Computed values

zinc-blende Si0.5Ge0.5, (110) slab, 9.9 Å film, hydrogen-capped by GGA-PBE => surface energy referenced to the bulk and molecular H2 0.235 J m-2
2H-SiC (space group P63mc, No. 186), (10-10) slab, 5.4 Å film, hydrogen-capped by PET-OMat-S (machine-learned potential) => surface energy referenced to the bulk and molecular H2 -0.158 J m-2